Within DFT (PBE), the (1 0 0) surface of FeNiSi2 (P2_1) (film 13.4 angstroms in thickness) (remark: doubtful) is found to have a nearest-neighbor distance averaged over all atoms of 2.324 angstrom, a vertical distance between the film's topmost and bottommost nuclei of 11.80 angstrom and a minimum nearest-neighbour distance of 2.290 angstrom. Within DFT (PBEsol), the (11-20) surface of AlN2W (P3m1) (film 5.9 angstroms in thickness) is found to have a nearest-neighbor distance averaged over all atoms of 1.873 angstrom, a vertical distance between the film's topmost and bottommost nuclei of 4.617 angstrom and a minimum nearest-neighbour distance of 1.810 angstrom. A (10-10) slab of CTa2 (thickness of about 11 Å, with substitution of the outermost Ta by Mo) was studied in DFT (PBEsol), where its nearest-neighbor distance averaged over all atoms equals 2.131 angstrom, its z_max − z_min of the atomic positions equals 9.043 angstrom and its substituent–host nearest-neighbor distance in the film equals 2.041 angstrom. A 2D form of GeSb4Se8Sn was studied in DFT (PBEsol), where its nearest-neighbor distance averaged over all atoms equals 2.788 angstrom, its z_max − z_min of the atomic positions equals 10.20 angstrom, its unit-cell parameter a equals 4.008 angstrom, its lattice constant b equals 6.965 angstrom and its mean nearest-neighbour (NN) distance of selenium for a coordination number of 3 equals 2.819 angstrom.